r2SCAN+rVV10 gives a shorted capacitor of tetragonal (P4mm) PbTiO3 (001) between Pt(001) electrodes (17 cation planes thick, ending in PbO, fcc Pt strained to fit the film, abrupt single-domain model, with Ba in place of all the outermost cations at its top interface, polarized away from the top interface, at the interface that the polarization points away from) (remark: not checked against measurements) an areal density of O(film)–Pt(electrode) contacts of 6.6 per nm², a closest O(film)···Pt(electrode) contact of 1.97 angstrom, an average contact length d_avg from oxygen in the film to platinum in the electrode of 1.97 angstrom, an areal density of Ba(film)–Pt(electrode) contacts of 33.2 per nm², a closest Ba(film)···Pt(electrode) contact of 3.10 angstrom and an average contact length d_avg from barium in the film to platinum in the electrode of 3.71 angstrom.